Relaxed structures from a DFT study of an adatom of Al on free-standing monolayer GeS (puckered)

They can include metastable forms and reference structures, such as a clean host or a free molecule. Learned potentials proposed many of the starting structures, and made any amorphous part.

A slab (AlGe50S50, net moment 1 μB), relaxed in HSE06:
101
Lattice="17.7165 0 0 0 23.2662 0 0 0 19" pbc="T T F"
Ge 14.089 18.371 7.316
Ge 0.004 13.845 7.522
Ge 14.159 13.835 7.51
Ge 10.612 13.857 7.539
Ge 17.703 18.482 7.51
S 15.906 21.329 7.481
Ge 3.557 13.868 7.555
Ge 7.098 13.875 7.562
Ge 3.496 18.546 7.565
Ge 7.017 18.576 7.568
Ge 10.553 18.553 7.55
Ge 14.164 23.007 7.605
Ge 3.419 0.025 7.746
Ge 0.016 9.241 7.678
Ge 7.194 9.22 7.699
Ge 10.695 9.172 7.726
Ge 14.179 9.204 7.717
Ge 3.638 9.258 7.665
S 12.286 16.844 7.728
S 15.928 16.852 7.715
S 12.288 21.547 7.689
Ge 7.002 0.011 7.773
Ge 10.577 0.033 7.808
Ge -0.001 4.754 7.811
Ge 3.731 4.769 7.786
S 1.758 16.89 7.827
S 5.268 16.942 7.845
S 8.783 16.958 7.847
Ge 17.543 23.141 7.753
Ge 7.249 4.547 7.923
S 15.947 12.247 7.863
S 1.79 12.254 7.871
S 5.334 12.271 7.889
S 8.854 12.259 7.9
S 12.387 12.254 7.88
S 1.867 3.235 8.011
S 5.406 7.649 8.044
S 1.841 7.676 8.007
S 1.677 21.625 7.984
S 5.195 21.679 7.992
S 8.788 21.665 7.965
Ge 10.841 4.391 8.053
S 8.927 7.592 8.094
S 12.457 7.585 8.136
S 15.97 7.639 8.092
S 5.375 3.039 8.171
Ge 14.232 4.47 8.164
S 8.964 2.9 8.35
S 16.161 3.043 8.459
S 12.567 2.824 8.679
S 14.05 19.092 9.598
Ge 15.753 20.649 9.709
S 3.531 14.603 9.844
S 7.066 14.629 9.846
S 10.594 14.621 9.821
S 14.145 14.604 9.782
S 17.691 14.599 9.804
S 17.622 19.165 9.841
S 0.032 10.024 9.944
S 3.588 10.022 9.941
S 3.46 19.22 9.869
S 7.002 19.262 9.865
S 10.587 19.252 9.856
Ge 12.426 20.872 9.926
S 3.372 0.751 10.043
S 7.128 10.015 9.967
S 10.658 10.018 9.979
S 14.193 10.032 9.973
Ge 15.911 16.211 10.042
S 17.129 0.17 10.116
S 6.986 0.552 10.108
S 0.118 5.511 10.099
S 3.632 5.455 10.091
Ge 1.745 16.2 10.124
Ge 5.287 16.229 10.142
Ge 8.83 16.24 10.14
Ge 12.369 16.221 10.05
Al 14.812 23.109 10.09
S 10.632 0.393 10.196
S 7.16 5.36 10.175
S 10.706 5.373 10.246
Ge 1.807 11.634 10.19
Ge 5.358 11.633 10.207
Ge 8.887 11.633 10.222
Ge 12.413 11.643 10.209
Ge 15.967 11.643 10.19
Ge 1.668 20.8 10.233
Ge 5.221 20.839 10.241
Ge 8.806 20.845 10.225
Ge 1.935 2.699 10.278
S 14.271 5.436 10.342
Ge 1.894 7.118 10.335
Ge 5.259 2.229 10.437
Ge 5.429 7.031 10.369
Ge 8.928 6.979 10.423
Ge 16.026 7.091 10.43
Ge 12.447 7.018 10.479
Ge 8.87 2.003 10.582
Ge 16.896 2.485 10.664
Ge 12.128 2.219 11.006
S 14.075 1.15 11.684

A slab (AlGe50S50, charge +2, net moment 1 μB), relaxed in HSE06:
101
Lattice="17.7165 0 0 0 23.2662 0 0 0 19" pbc="T T F"
Ge 0 18.269 7.548
Ge 0 0.039 7.663
Ge 3.622 0.112 7.824
Ge 14.095 0.113 7.825
Ge 7.122 0.035 7.86
Ge 10.594 0.035 7.86
Ge 0 4.702 7.942
Ge 3.587 4.666 7.938
Ge 14.13 4.666 7.938
Ge 0 13.78 7.917
Ge 3.529 18.521 7.853
Ge 14.188 18.521 7.853
S 1.775 21.705 7.929
S 15.941 21.706 7.929
Ge 7.105 4.643 7.963
Ge 10.611 4.643 7.963
Ge 0 9.212 7.995
Ge 3.56 9.214 8.009
Ge 7.095 9.213 8.027
Ge 10.622 9.213 8.027
Ge 14.156 9.214 8.009
Ge 3.563 13.814 7.954
Ge 14.154 13.814 7.955
Ge 7.09 13.867 7.997
Ge 10.627 13.867 7.998
Ge 7.08 18.64 7.955
Ge 10.637 18.64 7.955
S 1.816 16.847 8.138
S 15.901 16.847 8.138
S 5.308 21.707 8.137
S 12.409 21.707 8.137
S 1.776 3.045 8.182
S 5.327 3.012 8.222
S 8.858 3.008 8.241
S 12.39 3.013 8.222
S 15.94 3.044 8.183
S 8.858 21.663 8.181
S 1.779 7.603 8.308
S 5.323 7.598 8.334
S 8.858 7.599 8.34
S 12.393 7.598 8.335
S 15.937 7.603 8.309
S 1.786 12.217 8.292
S 5.34 12.248 8.34
S 12.377 12.248 8.34
S 15.93 12.217 8.293
S 5.3 17.03 8.313
S 12.417 17.03 8.314
S 8.858 17.059 8.318
S 8.858 12.285 8.364
S 0 19.199 9.823
S 0 0.781 10.029
Ge 1.645 20.818 10.048
Ge 16.071 20.819 10.049
S 3.528 0.698 10.148
S 14.188 0.698 10.149
S 7.089 0.676 10.185
S 10.627 0.676 10.185
S 0 14.574 10.208
S 3.539 14.605 10.25
S 7.043 19.443 10.234
S 10.674 19.444 10.235
S 3.45 19.469 10.192
S 14.267 19.469 10.192
S 0 5.275 10.261
S 3.54 5.257 10.265
S 7.087 5.26 10.288
S 10.629 5.26 10.289
S 14.176 5.257 10.266
S 0 9.912 10.298
S 3.548 9.918 10.312
S 7.092 9.921 10.332
S 10.625 9.921 10.333
S 14.169 9.918 10.313
S 14.177 14.605 10.25
S 7.084 14.681 10.285
S 10.633 14.681 10.285
Ge 5.35 2.3 10.511
Ge 8.858 2.296 10.533
Ge 12.366 2.301 10.511
Ge 1.889 2.426 10.456
Ge 15.828 2.427 10.457
Ge 1.757 16.174 10.492
Ge 15.96 16.174 10.492
Ge 8.858 21.036 10.512
Ge 5.32 21.107 10.461
Ge 12.397 21.107 10.462
Ge 1.78 6.891 10.599
Ge 5.323 6.872 10.625
Ge 8.858 6.874 10.634
Ge 12.393 6.872 10.625
Ge 15.937 6.89 10.6
Ge 1.772 11.52 10.609
Ge 5.319 11.524 10.646
Ge 12.397 11.524 10.646
Ge 15.944 11.52 10.61
Ge 5.286 16.225 10.614
Ge 12.431 16.225 10.615
Ge 8.858 16.287 10.613
Ge 8.858 11.528 10.666
Al 0.001 22.247 11.452

A slab (AlGe50S50, charge +1), relaxed in HSE06:
101
Lattice="17.7165 0 0 0 23.2662 0 0 0 19" pbc="T T F"
Ge 0.025 23.194 7.419
Ge 14.168 23.194 7.417
Ge 0.063 4.638 7.597
Ge 14.13 4.638 7.595
Ge 0.008 18.462 7.579
Ge 3.548 18.524 7.642
Ge 10.644 18.523 7.639
Ge 14.185 18.462 7.578
S 15.955 21.584 7.623
Ge 3.576 23.231 7.559
Ge 7.096 23.22 7.586
Ge 10.616 23.231 7.556
Ge 3.555 4.576 7.662
Ge 7.096 4.598 7.66
Ge 10.637 4.575 7.658
Ge 0.021 9.227 7.711
Ge 3.568 9.218 7.734
Ge 7.095 9.203 7.74
Ge 10.623 9.218 7.73
Ge 14.172 9.227 7.709
Ge 0.015 13.829 7.711
Ge 14.178 13.829 7.71
Ge 3.557 13.851 7.736
Ge 7.095 13.866 7.747
Ge 10.634 13.851 7.734
Ge 7.095 18.532 7.655
S 15.955 3.04 7.754
S 1.78 21.614 7.811
S 12.412 21.614 7.807
S 1.769 2.952 7.941
S 5.327 2.971 7.931
S 8.865 2.971 7.929
S 12.423 2.952 7.937
S 5.323 21.611 7.891
S 8.869 21.611 7.889
S 1.791 7.61 8.01
S 5.324 7.59 8.033
S 8.867 7.59 8.03
S 12.402 7.61 8.006
S 15.955 7.614 7.979
S 15.954 12.233 8.037
S 1.777 16.919 8.002
S 5.317 16.941 8.015
S 8.875 16.94 8.012
S 12.415 16.919 7.998
S 15.954 16.887 7.961
S 1.79 12.241 8.054
S 12.402 12.241 8.052
S 5.329 12.261 8.078
S 8.862 12.261 8.076
S 14.275 0.624 9.767
S 17.633 0.624 9.769
S 3.54 0.635 9.879
S 7.097 0.643 9.897
S 10.653 0.635 9.876
S 0 5.253 9.915
S 14.191 5.253 9.913
S 3.519 19.345 9.915
S 7.096 19.321 9.93
S 10.673 19.344 9.912
S 14.208 19.345 9.863
S 17.7 19.346 9.864
Ge 15.953 20.874 9.866
Ge 15.954 2.401 10.025
S 3.543 5.235 9.972
S 7.096 5.239 9.978
S 10.65 5.235 9.968
S 0.009 9.903 10.019
S 3.556 9.908 10.039
S 7.096 9.906 10.043
S 10.636 9.907 10.035
S 14.182 9.903 10.017
S 0.006 14.588 10.003
S 3.547 14.617 10.026
S 7.096 14.637 10.033
S 10.645 14.617 10.023
S 14.186 14.588 10.002
Ge 1.776 20.971 10.13
Ge 12.416 20.971 10.127
Ge 1.782 2.226 10.217
Ge 5.328 2.25 10.22
Ge 8.865 2.25 10.218
Ge 12.41 2.226 10.214
Ge 5.324 20.935 10.205
Ge 8.869 20.935 10.203
Ge 5.322 6.843 10.316
Ge 8.871 6.843 10.314
Ge 1.777 6.855 10.288
Ge 12.414 6.855 10.284
Ge 15.954 6.872 10.258
Ge 1.78 11.51 10.35
Ge 12.412 11.51 10.347
Ge 15.953 11.51 10.336
Ge 1.767 16.2 10.313
Ge 5.317 16.235 10.322
Ge 8.876 16.236 10.32
Ge 12.425 16.2 10.31
Ge 15.954 16.188 10.284
Ge 5.327 11.513 10.369
Ge 8.866 11.513 10.367
Al 15.953 22.975 11.583

A slab (AlGe50S50, charge +1), relaxed in HSE06:
101
Lattice="17.7165 0 0 0 23.2662 0 0 0 19" pbc="T T F"
Ge 0.017 18.606 7.418
Ge 14.156 18.606 7.418
Ge 14.176 13.883 7.54
Ge 17.714 13.883 7.54
Ge 0.051 0.02 7.563
Ge 14.122 0.02 7.563
Ge 0.01 4.612 7.612
Ge 3.557 4.603 7.629
Ge 7.087 4.588 7.634
Ge 10.616 4.603 7.629
Ge 14.163 4.612 7.612
Ge 0.004 9.239 7.615
Ge 14.17 9.239 7.614
Ge 3.546 9.259 7.632
Ge 7.087 9.273 7.64
Ge 10.627 9.259 7.632
Ge 3.538 13.944 7.601
Ge 10.636 13.944 7.601
Ge 7.087 13.952 7.615
S 15.945 16.996 7.613
Ge 3.568 18.637 7.555
Ge 7.087 18.624 7.582
Ge 10.605 18.637 7.555
Ge 3.544 23.227 7.623
Ge 10.63 23.227 7.623
Ge 7.087 23.251 7.621
S 15.945 21.689 7.747
S 1.771 17.023 7.802
S 12.403 17.022 7.802
S 1.78 2.997 7.926
S 5.315 2.978 7.945
S 8.859 2.978 7.945
S 12.393 2.997 7.926
S 15.945 3 7.901
S 1.779 7.646 7.942
S 12.394 7.647 7.941
S 15.945 7.639 7.93
S 1.767 12.335 7.94
S 12.407 12.335 7.94
S 15.945 12.304 7.903
S 5.307 12.356 7.949
S 8.866 12.356 7.949
S 5.314 17.016 7.883
S 8.86 17.016 7.883
S 1.759 21.607 7.927
S 5.318 21.627 7.912
S 8.856 21.627 7.912
S 12.414 21.607 7.927
S 5.319 7.666 7.959
S 8.854 7.666 7.959
S 14.2 14.74 9.836
S 17.69 14.741 9.836
Ge 15.945 16.271 9.849
S 14.264 19.291 9.772
S 17.626 19.291 9.772
S 3.534 0.653 9.922
S 7.087 0.657 9.928
S 10.639 0.653 9.922
S 14.182 0.669 9.871
S 17.708 0.668 9.871
S 0 5.31 9.913
S 3.547 5.314 9.927
S 7.087 5.313 9.93
S 10.626 5.314 9.927
S 14.173 5.31 9.913
S 3.539 10.004 9.929
S 7.087 10.023 9.934
S 10.635 10.004 9.928
S 14.177 9.977 9.913
S 17.713 9.977 9.913
S 3.509 14.734 9.885
S 7.087 14.709 9.901
S 10.664 14.734 9.885
S 3.532 19.305 9.876
S 7.087 19.314 9.894
S 10.641 19.305 9.877
Ge 15.945 21.067 10.022
Ge 1.768 16.361 10.116
Ge 12.406 16.36 10.116
Ge 1.769 2.277 10.216
Ge 5.313 2.267 10.24
Ge 8.86 2.267 10.24
Ge 12.404 2.277 10.216
Ge 15.945 2.292 10.191
Ge 1.772 6.916 10.237
Ge 12.402 6.917 10.237
Ge 15.945 6.915 10.228
Ge 1.76 11.584 10.241
Ge 5.308 11.618 10.246
Ge 8.866 11.618 10.246
Ge 12.414 11.584 10.241
Ge 15.945 11.573 10.216
Ge 5.315 16.32 10.192
Ge 8.859 16.32 10.192
Ge 1.775 20.897 10.208
Ge 5.319 20.924 10.206
Ge 8.854 20.924 10.207
Ge 12.398 20.897 10.208
Ge 5.318 6.921 10.251
Ge 8.856 6.921 10.251
Al 15.945 18.363 11.582

A slab (AlGe50S50, net moment 1 μB), relaxed in HSE06:
101
Lattice="17.7165 0 0 0 23.2662 0 0 0 19" pbc="T T F"
Ge 0.066 18.471 7.515
Ge 3.615 18.497 7.539
Ge 7.149 18.486 7.54
Ge 0.098 23.054 7.479
Ge 6.988 4.575 7.635
Ge 10.494 4.733 7.566
Ge 14.189 4.661 7.576
Ge 0.005 9.205 7.611
Ge 3.485 9.172 7.614
Ge 6.996 9.222 7.587
Ge 10.562 9.269 7.555
Ge 14.176 9.25 7.575
Ge 0.014 13.862 7.558
Ge 3.549 13.87 7.564
Ge 7.08 13.873 7.564
Ge 10.635 13.865 7.555
Ge 14.186 13.857 7.552
Ge 10.664 18.501 7.554
Ge 14.214 18.514 7.566
S 16.041 21.415 7.649
Ge 3.619 23.139 7.576
Ge 14.288 23.077 7.638
Ge 7.168 23.2 7.591
Ge 10.732 23.202 7.567
Ge 3.412 4.477 7.725
S 12.324 3.165 7.817
Ge 17.591 4.43 7.832
S 12.355 7.675 7.847
S 1.837 16.879 7.841
S 8.905 16.869 7.848
S 15.978 16.898 7.844
S 1.89 21.45 7.76
S 12.446 21.51 7.818
S 8.823 3.029 7.895
S 5.256 7.584 7.937
S 8.792 7.646 7.881
S 15.934 7.63 7.925
S 1.778 12.263 7.879
S 5.311 12.26 7.872
S 8.854 12.265 7.858
S 12.406 12.251 7.855
S 15.956 12.254 7.866
S 5.379 16.883 7.855
S 12.448 16.909 7.874
S 5.418 21.56 7.85
S 8.955 21.613 7.895
S 5.253 2.932 7.972
S 1.727 7.564 7.965
S 1.668 2.852 8.134
S 15.719 2.926 8.188
S 0.038 0.364 9.799
S 10.77 0.753 9.845
S 0.025 14.589 9.85
S 14.198 14.574 9.846
S 0.088 19.183 9.816
S 3.625 19.218 9.825
S 7.167 19.221 9.829
S 10.679 19.203 9.839
S 3.602 0.496 9.901
S 7.156 0.627 9.889
S 7.037 5.302 9.925
S 10.569 5.395 9.88
S 14.083 5.43 9.869
S 3.52 9.95 9.891
S 7.056 9.958 9.874
S 10.601 9.961 9.853
S 14.157 9.957 9.869
S 17.707 9.96 9.895
S 3.572 14.589 9.86
S 7.112 14.574 9.862
S 10.657 14.572 9.852
S 14.242 19.257 9.879
Ge 16.061 20.752 9.918
S 14.329 0.102 10.006
S 3.484 5.259 9.992
Ge 12.283 2.648 10.093
S 17.636 5.302 10.054
Ge 1.805 16.195 10.145
Ge 8.887 16.185 10.148
Ge 15.97 16.187 10.143
Ge 5.396 20.824 10.14
Ge 1.855 20.855 10.079
Ge 12.422 20.879 10.126
Ge 5.317 2.154 10.243
Ge 8.913 2.267 10.18
Ge 5.252 6.884 10.241
Ge 8.769 6.967 10.186
Ge 12.32 7.042 10.155
Ge 15.898 6.974 10.236
Ge 1.765 11.567 10.183
Ge 5.289 11.564 10.173
Ge 8.831 11.569 10.157
Ge 12.383 11.565 10.154
Ge 15.936 11.566 10.169
Ge 5.352 16.193 10.156
Ge 12.429 16.175 10.164
Ge 8.932 20.821 10.17
Ge 1.727 6.886 10.276
Ge 1.708 1.95 10.366
Ge 15.015 2.334 10.418
Al 16.208 22.886 11.521

A slab (AlGe50S50, net moment 1 μB), relaxed in HSE06:
101
Lattice="17.7165 0 0 0 23.2662 0 0 0 19" pbc="T T F"
Ge 0 23.223 7.363
Ge 0.001 18.512 7.509
Ge 3.562 18.548 7.536
Ge 7.085 18.528 7.498
Ge 10.633 18.528 7.498
Ge 14.157 18.548 7.534
Ge 3.546 23.245 7.533
Ge 7.08 23.218 7.531
Ge 10.634 23.219 7.529
Ge 14.169 23.246 7.53
Ge 3.571 4.642 7.562
Ge 7.092 4.613 7.568
Ge 10.624 4.614 7.567
Ge 14.145 4.643 7.561
Ge 0 4.659 7.564
Ge 0 9.262 7.581
Ge 3.55 9.262 7.581
Ge 7.091 9.265 7.583
Ge 10.626 9.265 7.583
Ge 14.167 9.262 7.581
Ge 0 13.891 7.557
Ge 3.546 13.894 7.553
Ge 7.09 13.896 7.554
Ge 10.628 13.896 7.554
Ge 14.172 13.893 7.552
S 1.778 3.042 7.843
S 15.938 3.043 7.842
S 1.777 16.932 7.82
S 5.323 16.91 7.8
S 8.86 16.929 7.815
S 12.396 16.912 7.802
S 15.941 16.933 7.821
S 1.721 21.646 7.764
S 5.29 21.625 7.832
S 8.858 21.614 7.816
S 12.425 21.626 7.829
S 15.994 21.646 7.76
S 5.314 3.006 7.862
S 8.858 3.001 7.861
S 12.401 3.007 7.861
S 1.774 7.652 7.881
S 5.318 7.652 7.885
S 8.858 7.652 7.884
S 12.398 7.652 7.884
S 15.943 7.652 7.881
S 1.772 12.285 7.869
S 5.315 12.288 7.868
S 8.859 12.281 7.866
S 12.402 12.287 7.868
S 15.945 12.285 7.869
S -0.001 0.738 9.713
S 3.519 0.678 9.838
S 7.085 0.659 9.831
S 10.631 0.659 9.83
S 14.197 0.678 9.836
S 0 14.625 9.842
S 3.545 14.633 9.837
S 7.088 14.631 9.837
S 10.631 14.631 9.837
S 14.172 14.632 9.836
S 0 19.232 9.826
S 3.536 19.264 9.812
S 7.08 19.266 9.785
S 10.638 19.268 9.785
S 14.183 19.27 9.811
S 0 5.331 9.864
S 3.546 5.325 9.865
S 7.088 5.319 9.866
S 10.628 5.319 9.866
S 14.17 5.325 9.864
S 0 9.973 9.873
S 3.545 9.976 9.873
S 7.087 9.979 9.876
S 10.63 9.979 9.876
S 14.172 9.976 9.873
Ge 1.626 20.943 10.039
Ge 16.089 20.941 10.034
Ge 8.858 2.262 10.149
Ge 12.393 2.266 10.148
Ge 1.815 2.36 10.128
Ge 15.9 2.36 10.127
Ge 1.772 16.241 10.124
Ge 8.859 16.238 10.121
Ge 15.945 16.24 10.125
Ge 5.314 16.258 10.108
Ge 12.405 16.257 10.11
Ge 5.288 20.851 10.124
Ge 8.858 20.858 10.104
Ge 12.427 20.856 10.122
Ge 5.323 2.266 10.15
Ge 1.777 6.941 10.171
Ge 5.324 6.932 10.175
Ge 8.858 6.928 10.174
Ge 12.392 6.932 10.174
Ge 15.939 6.941 10.171
Ge 1.772 11.587 10.165
Ge 5.316 11.591 10.166
Ge 8.859 11.593 10.164
Ge 12.401 11.59 10.166
Ge 15.945 11.587 10.165
Al 17.711 22.492 11.637

A slab (AlGe50S50, net moment 1 μB), relaxed in HSE06:
101
Lattice="17.7165 0 0 0 23.2662 0 0 0 19" pbc="T T F"
Al 1.5 20.155 7.369
Ge 3.531 4.603 8.784
Ge 7.075 4.596 8.775
Ge 10.614 4.597 8.783
Ge 14.146 4.601 8.795
Ge 17.695 4.606 8.799
Ge 0.005 9.244 8.8
Ge 14.186 9.239 8.794
Ge 3.548 9.267 8.798
Ge 7.096 9.282 8.799
Ge 10.645 9.264 8.8
Ge 0.021 13.89 8.834
Ge 14.21 13.891 8.833
Ge 7.021 18.368 8.812
Ge 3.394 18.686 8.819
Ge 7.071 23.195 8.794
Ge 10.593 23.192 8.823
Ge 3.542 23.262 8.829
Ge 17.619 0.034 8.873
Ge 3.558 13.928 8.862
Ge 10.673 13.897 8.857
Ge 7.128 13.965 8.904
Ge 10.601 18.519 8.878
Ge 14.16 18.639 8.899
Ge 14.132 23.199 8.854
S 1.753 2.996 9.102
S 5.296 2.985 9.086
S 8.841 2.988 9.088
S 12.38 2.986 9.103
S 15.921 2.997 9.115
S 1.781 7.641 9.089
S 12.408 7.635 9.08
S 15.953 7.624 9.087
S 5.323 7.663 9.088
S 8.862 7.662 9.084
S 1.781 12.289 9.13
S 5.342 12.332 9.126
S 8.908 12.295 9.137
S 12.449 12.286 9.14
S 15.971 12.282 9.139
Ge 0.108 18.584 9.071
S 5.264 21.61 9.107
S 8.824 21.584 9.124
S 5.375 16.722 9.15
S 1.779 16.94 9.161
S 8.89 16.877 9.214
S 12.437 16.981 9.187
S 15.983 17.067 9.165
S 12.369 21.595 9.169
S 15.932 21.61 9.192
S 1.687 21.676 9.279
S 3.515 0.691 11.108
S 7.059 0.671 11.083
S 10.592 0.674 11.107
S 14.139 0.692 11.133
S 3.545 5.322 11.072
S 7.08 5.322 11.063
S 10.617 5.324 11.072
S 14.16 5.319 11.084
S 17.714 5.318 11.088
S 0.013 9.931 11.1
S 10.663 9.935 11.103
S 14.198 9.924 11.098
S 3.558 9.968 11.093
S 7.105 9.979 11.095
S 0.021 14.631 11.131
S 14.226 14.633 11.125
S 7.021 19.246 11.085
S 3.465 19.339 11.13
S 17.674 0.738 11.156
S 7.163 14.504 11.235
S 3.56 14.565 11.174
S 10.702 14.585 11.166
S 10.595 19.278 11.164
S 14.159 19.327 11.205
S 0.015 19.317 11.322
Ge 1.757 2.332 11.405
Ge 5.31 2.292 11.385
Ge 8.826 2.284 11.387
Ge 12.354 2.293 11.404
Ge 15.883 2.34 11.424
Ge 1.775 6.93 11.381
Ge 5.318 6.935 11.375
Ge 8.851 6.936 11.372
Ge 12.389 6.935 11.376
Ge 15.936 6.926 11.384
Ge 12.434 11.534 11.424
Ge 15.962 11.531 11.423
Ge 1.778 11.555 11.413
Ge 5.333 11.588 11.406
Ge 8.898 11.571 11.413
Ge 5.387 16.167 11.426
Ge 15.979 16.238 11.45
Ge 5.301 20.884 11.409
Ge 8.782 20.85 11.42
Ge 1.826 16.186 11.469
Ge 8.902 16.153 11.506
Ge 12.443 16.217 11.467
Ge 12.341 20.908 11.474
Ge 15.911 20.946 11.505
Ge 1.763 20.904 11.631

A slab (AlGe50S50, charge -1), relaxed in HSE06:
101
Lattice="17.7165 0 0 0 23.2662 0 0 0 19" pbc="T T F"
Ge 0.025 13.894 7.443
Ge 3.551 13.895 7.427
Ge 7.088 13.898 7.425
Ge 10.654 13.896 7.433
Ge 14.203 13.894 7.449
Ge 0.082 18.502 7.407
Ge 3.631 18.52 7.394
Ge 7.165 18.516 7.398
Ge 10.685 18.543 7.449
Ge 6.969 9.267 7.534
Ge 10.578 9.319 7.509
Ge 14.239 18.575 7.501
Ge 0.093 23.09 7.541
Ge 10.502 4.789 7.586
Ge 0.002 9.184 7.601
Ge 3.474 9.153 7.581
Ge 14.208 9.267 7.552
Ge 3.628 23.165 7.578
Ge 7.191 23.228 7.582
Ge 10.775 23.181 7.567
Ge 7.041 4.552 7.727
Ge 14.197 4.633 7.691
S 5.314 12.29 7.743
S 8.866 12.297 7.735
S 1.855 16.889 7.667
S 5.397 16.895 7.677
S 8.921 16.89 7.683
S 12.471 16.943 7.74
S 15.993 16.921 7.71
S 1.899 21.472 7.708
S 16.051 21.451 7.687
Ge 3.406 4.449 7.823
S 8.779 7.732 7.84
S 12.372 7.733 7.842
S 1.784 12.289 7.765
S 12.423 12.287 7.754
S 15.969 12.29 7.772
S 12.489 21.484 7.804
S 5.426 21.571 7.758
S 8.962 21.592 7.791
Ge 14.3 23.119 7.814
S 12.288 3.24 7.922
S 5.26 7.599 7.935
S 8.896 3.057 8.033
Ge 17.516 4.36 7.995
S 1.723 7.556 7.991
S 15.934 7.635 7.972
S 5.278 2.936 8.066
S 1.662 2.836 8.273
S 15.64 2.912 8.455
S 0.049 14.635 9.722
S 3.589 14.629 9.708
S 7.121 14.61 9.71
S 10.666 14.618 9.718
S 14.214 14.623 9.731
S 0.138 19.119 9.713
S 3.654 19.183 9.684
S 7.177 19.198 9.691
S 10.675 19.167 9.737
S 10.843 0.581 9.845
S 3.527 10.02 9.825
S 14.17 10.043 9.825
S 7.051 10.051 9.803
S 10.605 10.05 9.795
S 14.269 19.212 9.824
S 0.099 0.27 9.879
S 3.644 0.434 9.918
S 7.205 0.558 9.879
S 10.551 5.56 9.878
S 0.003 10.032 9.851
Ge 16.112 20.713 9.944
S 7.06 5.38 9.98
S 14.051 5.503 9.962
Ge 8.831 11.66 10.049
Ge 1.83 16.249 9.978
Ge 5.365 16.238 9.981
Ge 8.893 16.234 9.983
Ge 12.439 16.229 10.024
Ge 15.994 16.238 10.007
Ge 1.88 20.807 10.006
Ge 5.414 20.802 10.025
S 3.495 5.299 10.062
Ge 1.777 11.641 10.082
Ge 15.953 11.647 10.086
Ge 5.284 11.652 10.058
Ge 12.393 11.651 10.066
Ge 8.941 20.809 10.052
Ge 12.44 20.844 10.095
Ge 12.12 2.69 10.212
S 17.631 5.349 10.168
Ge 8.763 7.099 10.164
Ge 12.316 7.153 10.17
S 14.353 23.225 10.189
Ge 5.396 2.055 10.3
Ge 9.14 2.193 10.291
Ge 1.73 6.922 10.317
Ge 5.261 6.936 10.253
Ge 15.881 7.016 10.303
Ge 1.747 1.857 10.467
Ge 14.719 2.28 10.649
Al 16.249 22.862 11.606

A slab (AlGe50S50, charge -1), relaxed in HSE06:
101
Lattice="17.7165 0 0 0 23.2662 0 0 0 19" pbc="T T F"
Ge 0.014 13.905 7.448
Ge 3.533 13.915 7.448
Ge 7.055 13.925 7.448
Ge 10.619 13.916 7.437
Ge 14.182 13.903 7.44
Ge 0.043 18.48 7.391
Ge 3.59 18.561 7.437
Ge 7.132 18.572 7.449
Ge 10.544 9.349 7.515
Ge 14.205 9.305 7.543
Ge 14.214 18.546 7.477
Ge 10.657 18.561 7.467
Ge 10.742 23.138 7.538
Ge 10.442 4.847 7.56
Ge 3.467 9.148 7.612
Ge 0.011 9.198 7.611
Ge 6.937 9.278 7.568
Ge 0.059 23.113 7.551
Ge 3.584 23.141 7.593
Ge 14.215 4.678 7.664
S 8.833 12.319 7.75
S 12.392 12.3 7.745
S 1.823 16.897 7.682
S 5.365 16.944 7.716
S 8.884 16.923 7.706
S 12.439 16.938 7.732
S 15.962 16.89 7.7
S 1.828 21.468 7.716
S 16.001 21.491 7.673
Ge 7.134 23.251 7.704
S 12.264 3.302 7.766
S 12.36 7.778 7.828
S 1.773 12.302 7.78
S 5.292 12.31 7.773
S 15.954 12.301 7.763
S 5.37 21.541 7.761
S 12.477 21.464 7.805
S 8.926 21.583 7.812
Ge 3.443 4.424 7.911
Ge 7.03 4.517 7.852
S 8.752 7.755 7.873
Ge 14.245 23.14 7.867
Ge 17.521 4.36 8.037
S 1.715 7.554 8.022
S 5.249 7.598 7.987
S 15.929 7.664 7.968
S 5.29 2.901 8.22
S 8.95 3.09 8.176
S 1.662 2.843 8.344
S 15.601 2.925 8.466
S 0.022 14.632 9.73
S 7.093 14.64 9.731
S 10.638 14.633 9.722
S 14.183 14.614 9.726
S 3.563 14.654 9.729
S 0.079 19.112 9.698
S 3.6 19.206 9.725
S 7.148 19.242 9.742
S 10.92 0.511 9.814
S 7.032 10.072 9.833
S 10.586 10.074 9.799
S 14.154 10.069 9.816
S 10.658 19.163 9.758
S 14.245 19.195 9.803
S 0.028 0.318 9.889
S 3.576 0.36 9.939
S 14.032 5.534 9.93
S 10.565 5.618 9.856
S 3.508 10.031 9.85
S 17.703 10.048 9.859
Ge 16.07 20.684 9.897
S 7.154 0.425 9.988
Ge 12.098 2.619 9.99
Ge 12.418 16.233 10.019
Ge 15.962 16.229 10.003
Ge 1.794 16.26 9.992
Ge 5.335 16.269 10.011
Ge 8.869 16.26 10
Ge 1.822 20.813 10.016
Ge 5.374 20.867 10.048
S 3.486 5.318 10.137
S 7.06 5.414 10.074
Ge 1.76 11.656 10.097
Ge 5.26 11.669 10.088
Ge 8.811 11.685 10.063
Ge 12.375 11.678 10.057
Ge 15.939 11.671 10.079
Ge 8.928 20.839 10.079
Ge 12.415 20.828 10.098
S 17.607 5.364 10.196
Ge 8.764 7.135 10.199
Ge 12.323 7.207 10.155
Ge 5.246 6.963 10.316
Ge 15.862 7.04 10.295
S 14.364 23.259 10.258
Ge 5.404 1.896 10.429
Ge 9.515 2.378 10.424
Ge 1.716 6.937 10.352
Ge 1.742 1.814 10.52
Ge 14.646 2.325 10.651
Al 16.289 22.709 11.609
